DFT results

crystal	space group	method	density of states within about 0.2 eV of the Fermi level [states/eV per atom]	mean Fermi velocity [10⁵ m/s]
HfWN2	P-6m2	DFT-r2SCAN	0.192	2.864